{"compound": "(0 0 1) B₆Mg₂Mn surface", "space_group": "C2/m, no. 12", "system": "6.1 Å film", "method": "GGA-PBEsol", "electronic density of states near the Fermi level (within about 0.2 eV) [states/eV per atom]": 0.392, "near-EF spin polarization [%]": 36.94, "maximum local spin moment [Bohr magnetons]": 2.272}